{"compound": "the reaction CH2C* → CHC* + H* on Ru(10-15)", "method": "harmonic transition-state theory on optB88-vdW//rev-vdW-DF2", "remark": "the same calculation in rev-vdW-DF2 missed its lab check on barriers", "log10(kf/s⁻¹) at 200 °C": 10.6, "log10(kf/s⁻¹) at 300 °C": 11.0, "log10(kf/s⁻¹) at 400 °C": 11.4, "log10(k_rev/s⁻¹) at 300 °C, per site at unit coverages": 6.0}
{"compound": "N₂H₄* dissociation to 2 NH₂* on Mo(110) pre-covered with 8.9 Cl atoms/nm²", "system": "periodic surface cell of 1.12 square nanometres", "method": "harmonic transition-state theory on optB88-vdW//rev-vdW-DF2", "remark": "the same calculation in rev-vdW-DF2 missed its lab check on clean surfaces' barriers; the layer rearranges into a higher form than its reference, and a lower one may exist", "log10(kf/s⁻¹) at 200 °C": 6.8, "log10(kf/s⁻¹) at 300 °C": 8.0, "log10(kf/s⁻¹) at 400 °C": 8.8, "log10(k_rev/s⁻¹) at 300 °C, per site at unit coverages": -8.1}